Computed values

Task: estimate the DFT (r2SCAN) result for Y2Ni3Ga (P63/mmc).
Answer: colour CIELAB (L*) 82, colour CIELAB (a*) 0.00, colour CIELAB (b*) 5 and colour CIELAB (C*) 5

Task: estimate the r2SCAN+rVV10 result for PdSe2 (Cmce, #64).
Answer: colour CIELAB (L*) 81, colour CIELAB (a*) 1, colour CIELAB (b*) -2 and colour CIELAB (C*) 2

Task: estimate the r2SCAN+rVV10 result for HoBi (Fm-3m).
Answer: colour CIELAB (L*) 70, colour CIELAB (a*) 0.00, colour CIELAB (b*) 0.00 and colour CIELAB (C*) 0.00

Task: estimate the DFT (r2SCAN) result for Y2Ag3Au2 (Cmmm, #65).
Answer: colour CIELAB (L*) 81, colour CIELAB (a*) -2, colour CIELAB (b*) 6 and colour CIELAB (C*) 6

Q: What does DFT (r2SCAN) give for NiAs-type CrSe?
A: The colour CIELAB (L*) is 51, the colour CIELAB (a*) is 15, the colour CIELAB (b*) is 6 and the colour CIELAB (C*) is 16.

Task: estimate the DFT (r2SCAN) result for La3IrZn (Fmmm, #69).
Answer: colour CIELAB (L*) 81, colour CIELAB (a*) 1, colour CIELAB (b*) 7 and colour CIELAB (C*) 7

Task: estimate the DFT (r2SCAN) result for Sr2Zn3In4Ga (P-4m2, #115).
Answer: colour CIELAB (L*) 81, colour CIELAB (a*) 4, colour CIELAB (b*) -1 and colour CIELAB (C*) 4

Q: What does DFT (r2SCAN) give for Mn2Ni3Ir3 (Pmmm, #47)?
A: The colour CIELAB (L*) is 84, the colour CIELAB (a*) is 1, the colour CIELAB (b*) is -1 and the colour CIELAB (C*) is 2.

Q: What does DFT (r2SCAN) give for Y4Mg3 (P6/mmm)?
A: The colour CIELAB (L*) is 84, the colour CIELAB (a*) is -3, the colour CIELAB (b*) is 3 and the colour CIELAB (C*) is 4.

Q: What does r2SCAN+rVV10 give for La7C2Bi3 (Cmmm, #65)?
A: The colour CIELAB (L*) is 70, the colour CIELAB (a*) is 0.00, the colour CIELAB (b*) is -4 and the colour CIELAB (C*) is 4.

Task: estimate the r2SCAN+rVV10 result for Y8C3O (R-3m, #166).
Answer: colour CIELAB (L*) 63, colour CIELAB (a*) 7, colour CIELAB (b*) 4 and colour CIELAB (C*) 8

Task: estimate the DFT (r2SCAN) result for AlB2-type MnB2 (P6/mmm).
Answer: colour CIELAB (L*) 74, colour CIELAB (a*) 3, colour CIELAB (b*) 2 and colour CIELAB (C*) 4

Task: estimate the DFT (r2SCAN) result for Co2Ir (Cmcm, #63).
Answer: colour CIELAB (L*) 86, colour CIELAB (a*) -1, colour CIELAB (b*) 0.00 and colour CIELAB (C*) 1

Q: What does DFT (r2SCAN) give for NbRh3Zn2 (Cmmm, #65)?
A: The colour CIELAB (L*) is 76, the colour CIELAB (a*) is -1, the colour CIELAB (b*) is -3 and the colour CIELAB (C*) is 3.

Task: estimate the DFT (r2SCAN) result for TiVNi (P4/nmm).
Answer: colour CIELAB (L*) 78, colour CIELAB (a*) 2, colour CIELAB (b*) 1 and colour CIELAB (C*) 2

Q: What does DFT (r2SCAN) give for BaAgAu2Zn2 (P-3m1, #164)?
A: The colour CIELAB (L*) is 85, the colour CIELAB (a*) is -1, the colour CIELAB (b*) is 6 and the colour CIELAB (C*) is 6.

Task: estimate the DFT (r2SCAN) result for Pt3AuZn8 (I4/mmm, #139).
Answer: colour CIELAB (L*) 90, colour CIELAB (a*) 1, colour CIELAB (b*) 6 and colour CIELAB (C*) 6

Task: estimate the DFT (r2SCAN) result for CoPd3 (I4/mmm, #139).
Answer: colour CIELAB (L*) 86, colour CIELAB (a*) 0.00, colour CIELAB (b*) 2 and colour CIELAB (C*) 2

Q: What does DFT (r2SCAN) give for YRuIn (P-62m)?
A: The colour CIELAB (L*) is 82, the colour CIELAB (a*) is -2, the colour CIELAB (b*) is 6 and the colour CIELAB (C*) is 6.

Q: What does DFT (r2SCAN) give for Ca2Rh5ZnP2 (P4/mbm, #127)?
A: The colour CIELAB (L*) is 78, the colour CIELAB (a*) is -1, the colour CIELAB (b*) is 7 and the colour CIELAB (C*) is 7.

Q: What does DFT (r2SCAN) give for La3Ni4In7 (C2/m)?
A: The colour CIELAB (L*) is 78, the colour CIELAB (a*) is 2, the colour CIELAB (b*) is 3 and the colour CIELAB (C*) is 4.

Q: What does DFT (r2SCAN) give for MnRhZnGa (F-43m)?
A: The colour CIELAB (L*) is 71, the colour CIELAB (a*) is -2, the colour CIELAB (b*) is 7 and the colour CIELAB (C*) is 7.

Task: estimate the DFT (r2SCAN) result for Ba3Ga2Sn4 (C2/m, #12).
Answer: colour CIELAB (L*) 72, colour CIELAB (a*) 0.00, colour CIELAB (b*) -3 and colour CIELAB (C*) 3

Q: What does DFT (r2SCAN) give for Y3RhGe3 (C2/m)?
A: The colour CIELAB (L*) is 71, the colour CIELAB (a*) is 0.00, the colour CIELAB (b*) is -2 and the colour CIELAB (C*) is 2.